Computed values

CoNiSi4 in P4/mmm by MACE-MPA-0 (machine-learned potential) => E_f -0.45 eV atom⁻¹
TiAl3-type TaGa3, fixed TaAl3 cell by PET-OMat-S (machine-learned potential) => C44 76.00 GPa, Poisson's ratio νH in the Hill approximation 0.244, longitudinal acoustic velocity (polycrystalline average) 4.775 km/s, isotropic aggregate VS 2.780 km/s, Debye temperature (elastic) 364.4 K